First-principles data

Task: estimate the optB86b-vdW result for Ni at the Se position in β-GaSe in P6_3/mmc, No. 194 (1/16 substitution) (remark: doubtful: it includes the strain energy of another functional's geometry).
Answer: substitution energy 2.77 eV

Q: What does HSE give for Na at the Zr position (15-fold site) in Zr3AlC in Cmcm, No. 63 (1/18 substitution)?
A: The substitution energy is 3.47 eV.

Q: What does HSE give for Tl at the In position (2-fold site) in IrIn3 in P4_2/mnm, No. 136 (1/24 substitution)?
A: The substitution energy is 0.56 eV.

Task: estimate the HSE result for As at the Sb position in cubic CsK2Sb (1/8 substitution).
Answer: substitution energy 0.57 eV

Task: estimate the optB88-vdW result for Zn at the Ga position (site 4 of 5) in InGa5PAs5 in Pm, No. 6 (1/10 substitution) (remark: doubtful: it includes the strain energy of another functional's geometry).
Answer: substitution energy 0.61 eV

Task: estimate the r²SCAN result for Bi substituting for S (site 4 of 4) in WVS2Se2 in P1 (1 in 8) (remark: doubtful: it includes the strain energy of another functional's geometry).
Answer: substitution energy 2.40 eV

Q: What does PET-OMat-S (machine-learned potential) give for Al at the In position (site 1 of 5) in In5GaP4Sb2 in Pm, No. 6 (1/10 substitution)?
A: The substitution energy is -0.50 eV.

Q: What does HSE give for Mo at the Zr position (site 3 of 3) in HfZr5N5 in P-1, No. 2 (1/15 substitution)?
A: The substitution energy is 2.67 eV.

Task: estimate the SCAN+rVV10 result for Ni at the Pt position in Mo5RuPtAl in Pmm2, No. 25 (1/4 substitution) (remark: doubtful: it includes the strain energy of another functional's geometry).
Answer: substitution energy 1.07 eV

Task: estimate the MS-B86bl result for Sn at the In position in Mg2Ag2In in P4/mbm, No. 127 (1/6 substitution) (remark: doubtful: it includes the strain energy of another functional's geometry).
Answer: substitution energy 0.07 eV

Task: estimate the LDA result for Si at the C position (next to 3 Ni and 6 Ti) in TiNiC in P-62m, No. 189 (1/9 substitution) (remark: doubtful: it includes the strain energy of another functional's geometry).
Answer: substitution energy 0.49 eV

Q: What does r2SCAN+rVV10 give for Ge at the N position in wurtzite AlN in P6_3mc, No. 186 (1/24 substitution) (remark: doubtful: it includes the strain energy of another functional's geometry)?
A: The substitution energy is 9.16 eV.

Task: estimate the r2SCAN+SOC result for Al at the Si position in TiNb2Si2 in P4/mbm, No. 127 (1/12 substitution).
Answer: substitution energy 0.93 eV

Q: What does GGA-PBEsol give for Al at the Si position (6-fold site) in ZrNi6Si4 in P-6m2, No. 187 (1/12 substitution)?
A: The substitution energy is 0.53 eV.

Task: estimate the MACE-MPA-0 (machine-learned potential) result for Si at the Ga position (next to 4 As) in In2GaAs2Sb in Pmm2, No. 25 (1/4 substitution).
Answer: substitution energy 1.10 eV

Task: estimate the BEEF-vdW result for Sb at the Co position in Co3Si in P6_3/mmc, No. 194 (1/18 substitution).
Answer: substitution energy 1.95 eV

Q: What does HSE give for Se substituting for As in B4PAsSb2 in Pmm2 (1 in 8) (remark: doubtful: it includes the strain energy of another functional's geometry)?
A: The substitution energy is 1.76 eV.

Q: What does GGA-PBEsol give for Rh at the Ir position in Ti2CrIr in Fm-3m, No. 225 (1/8 substitution)?
A: The substitution energy is 0.54 eV.

Q: What does mBEEF give for Hg at the Al position in B2 PdAl in Pm-3m, No. 221 (1/16 substitution) (remark: doubtful)?
A: The substitution energy is 1.96 eV.

Q: What does PET-OMat-S (machine-learned potential) give for Al at the Fe position (next to 4 Fe and 8 Mn) in Mn5Fe3 in Cmmm, No. 65 (1/12 substitution)?
A: The substitution energy is -0.35 eV.

Task: estimate the r²SCAN result for C at the N position (next to 2 Nb and 3 Ta) in TaNbN2 in P321, No. 150 (1/18 substitution).
Answer: substitution energy 1.46 eV

Q: What does HSE give for Fe at the Co position (site 1 of 2) in Co3NiSi8 in P4/mmm, No. 123 (1/12 substitution)?
A: The substitution energy is 1.45 eV.

Task: estimate the r²SCAN result for Sr at the Mg position (4-fold site) in Mg3Nb6O11 in P-3m1, No. 164 (1/6 substitution).
Answer: substitution energy 0.52 eV

Task: estimate the BEEF-vdW result for Br at the I position (next to 3 Mg) in Mg2VI6 in P-1, No. 2 (1/24 substitution).
Answer: substitution energy -0.58 eV

Q: What does MACE-MPA-0 (machine-learned potential) give for Fe at the Mn position (site 1 of 3) in MnGa in R-3m, No. 166 (1/13 substitution)?
A: The substitution energy is 0.04 eV.

Task: estimate the r2SCAN+D3(BJ) result for As at the S position (site 1 of 6) in TaMoS3Te in Pm, No. 6 (1/12 substitution).
Answer: substitution energy 1.89 eV

Task: estimate the GGA-PBEsol result for C substituting for B (site 4 of 4) in W3CrB4 in P1 (1 in 16).
Answer: substitution energy 2.15 eV

Q: What does r²SCAN give for Ru substituting for Rh in MgRh2Pt in P4/mmm (1 in 16)?
A: The substitution energy is 0.78 eV.

Q: What does r2SCAN+SOC give for S at the Te position in Zr3Te in P4/mmm, No. 123 (1/8 substitution)?
A: The substitution energy is -0.19 eV.

Task: estimate the r2SCAN+SOC result for K at the La position (13-fold site) in Mg4La2RhAg in Amm2, No. 38 (1/8 substitution) (remark: doubtful: it includes the strain energy of another functional's geometry).
Answer: substitution energy 1.48 eV

Task: estimate the r²SCAN result for Cl at the Se position in Au3VSe4 in P-43m, No. 215 (1/16 substitution) (remark: doubtful: the run may have ended in a false, metastable or unconverged electronic or spin state).
Answer: substitution energy -0.31 eV

Task: estimate the PET-OMat-S (machine-learned potential) result for Sn at the As position (site 3 of 3) in Y2CoNi3As4 in C222, No. 21 (1/12 substitution).
Answer: substitution energy 0.94 eV